DFT results

We ran PBEsol on Al5 As3 P1 Sb1 (Cm, No. 8) and found that its average distance d_avg from As to the 4 nearest atoms is 2.467 Å and its average distance d_avg from Sb to the 4 nearest atoms is 2.624 Å.
We ran mBEEF on Zr_{Al} in tetragonal Pt3Al (P4/mbm, No. 127) (1 of 8 replaced) and found that its electronic density of states near the Fermi level (within about 0.4 eV) is 0.527 states/eV per atom.
When Cr1 Ir2 Zn1 (P4/mmm, No. 123) is calculated with r2SCAN, the electronic density of states near the Fermi level (within about 0.4 eV) is 0.683 states/eV per atom.
When P_{O} (site 2 of 3) in Mn4 O8 Sn1 (C2/m, No. 12) (1 of 16 replaced) is calculated with PBEsol+DMFT (remark: not the ground state), the largest long-lived d-shell local moment in the paramagnetic state is 4.866 Bohr magnetons and the maximum equal-time d-shell moment is 4.880 Bohr magnetons.
We ran r2SCAN on the (11-20) N1 Sc2 Y1 surface (R-3m, No. 166) (6.5-Å-thick slab) and found that its surface formation energy is 1.29 J/m².
When the (010) surface of Ru2CoNiGe4 (Cm) (5.6 Å film) is calculated with vdW-DF-cx, the calculated bandgap is 0.00 eV.
When neutral V_{Pd} in Pd1 Pt1 Ru1 Ta1 (Pmmm, No. 47) (32-atom cell, μi = μi(pure element)) is calculated with r2SCAN, the defect formation energy is 2.32 eV.
When Ge2 Ni7 Si1 (I4/mmm, No. 139) is calculated with r2SCAN, the electronic density of states near the Fermi level (within about 0.2 eV) is 0.438 states/eV per atom.
We ran HSE06 on Te substituting for Se (next to 2 Pb and 3 Sn) in PbSnSSe (Cm) (1 in 6) and found that its calculated largest gap near EF is 1.210 eV and its calculated energy gap between occupied and unoccupied states is 1.210 eV.
We ran PBEsol on Bi_{Sn} (site 3 of 5) in Ge1 Si6 Sn5 (Cm, No. 8) (1 of 15 replaced) and found that its electronic density of states near the Fermi level (within about 0.4 eV) is 0.173 states/eV per atom.
When Sc5CO5 (C2/m) is calculated with PBEsol, the lowest ω_opt(Γ) (< 0 if imaginary) is 157.3 cm-1.
When the (101) In2 La1 Pd4 surface (I4/mmm, No. 139) (4.4-Å-thick slab) is calculated with HSE06, the calculated bandgap is 0.00 eV.
We ran r2SCAN on neutral Pt_{Sc} (15-fold site) in C1 Pt1 Sc3 (Imma, No. 74) (30 atoms/cell) and found that its electronic density of states near the Fermi level (within about 0.4 eV) is 0.637 states/eV per atom.
When the (11-20) Al1 Ga1 N2 surface (P3m1, No. 156) (7.9-Å-thick slab) is calculated with r2SCAN, the surface formation energy is 2.23 J/m².
We ran HSE06 on Mo1 Ru1 V1 W1 (F-43m, No. 216) and found that its electronic density of states near the Fermi level (within about 0.2 eV) is 0.799 states/eV per atom and its mean carrier speed at the Fermi energy is 3.877 10⁵ m/s.
We ran MS2 on Cl1 F1 H8 N2 (F-43m, No. 216) and found that its V/N is 7.9 Å³/atom.